First-principles data

Pb$_{2}$SiC (#187) was studied in rev-vdW-DF2 (remark: doubtful: it relaxed to a cell whose proportions differ from the given one's by over 8%), where its minimum optical phonon frequency ω$_{min}$ at the Γ point (imaginary modes negative) equals -201.8 1/cm.

GdYH$_{2}$O$_{4}$ (#6) was studied in PBEsol, where its largest on-site spin moment equals 6.782 Bohr magnetons.

Within optB86b-vdW, VFeCoGe (#216) (remark: doubtful: it includes the strain energy of another functional's geometry) is found to have a heat of formation of -0.3 eV atom⁻¹.

Within PET-OMAD-S (machine-learned potential), HfZrTiN$_{3}$ (#156) (-3% biaxial strain in the (0001) plane) is found to have a strain energy per atom of 24.78 meV/atom and an average in-plane stress (tensile positive) of -12.90 GPa.

Within r²SCAN+D3(BJ), α-SnO (+1% biaxial strain in the (001) plane) is found to have a lattice strain Δd/d$_{0}$ of the (001) planes of -0.729 %.

Mo$_{4}$SeTe$_{7}$ (#156) was studied in HSE06@PBE, where its computed energy band gap equals 0.9 eV.

MgGeO$_{2}$ (#38) (on the lattice of MgSnO2) was studied in vdW-DF-C09, where its computed minimum direct band gap equals 1.545 eV.

HfWTa$_{2}$Si$_{4}$ (#6) was studied in PET-OMat-S (machine-learned potential) (remark: without LO-TO splitting), where its maximum zone-center phonon frequency (no LO-TO splitting) equals 433 1/cm.

CsCl-type SiRu (on the lattice of AlRu) was studied in PET-OMat-S (machine-learned potential), where its arithmetic mean of the Voigt and Reuss shear moduli equals 84.68 GPa, its E$_{Hill}$ equals 220.2 GPa, its single-crystal elastic constant C11 equals 391.3 GPa, its single-crystal elastic constant C12 equals 79.88 GPa and its single-crystal elastic constant C44 equals 54.93 GPa.

Within optB88-vdW, B2NP (R3m) (remark: without LO-TO splitting) is found to have a maximum zone-center phonon frequency (no LO-TO splitting) of 961 1/cm.

BaSr$_{2}$Zr$_{3}$O$_{9}$ (#123) was studied in rigid-ion Morse (force field), where its single-crystal elastic constant C44 equals 74.28 GPa, its Poisson's ratio (Voigt–Reuss–Hill average) equals 0.264, its aggregate compressional wave velocity V$_{P}$ equals 7.536 km s⁻¹, its polycrystalline shear wave velocity equals 4.267 km s⁻¹ and its θ$_{D}$ from elastic constants equals 579.1 K.

AuSn3 (P4/mmm) was studied in rSCAN (remark: doubtful), where its electronic density of states near the Fermi level (within about 0.2 eV) equals 0.534 states/eV per atom and its average Fermi velocity equals 8.590 10⁵ m/s.

Within PBE+D3(BJ), Al$_{2}$PSb (#160) (at 2 GPa) is found to have a cell volume per atom of 24 Å³ per atom.

MnFe$_{2}$ (#12) (-2.25% uniaxial strain along [100], other dimensions held) was studied in MACE-MPA-0 (machine-learned potential) (remark: doubtful), where its strain energy per atom equals 5.054 meV/atom and its uniaxial tensile stress (negative in compression) equals -7.069 GPa.

Within r2SCAN, LiBiSe$_{3}$ (#167) is found to have a density ρ of 5.892 g/cc, a mean nearest-neighbour distance of 2.542 angstrom, a unit-cell parameter a of 7.674 angstrom, a c of 15.01 angstrom and an average distance from the Bi site to its 6 nearest neighbors of 2.896 angstrom.

Within r2SCAN, ZrHfO$_{4}$ (#119) (+1.5% biaxial strain in the (001) plane) (remark: doubtful) is found to have a harmonic mean of the directional hole effective masses of 2.148 m0.